Simulation summary

- Co2P2Sr(1 0 1) slab (I4/mmm, no. 139), 10.6 Å film: r²SCAN density of states within about 0.2 eV of the Fermi energy 0.543 states/eV per atom, spin polarization near the Fermi level -13.21 %, maximum local spin moment 0.229 Bohr magnetons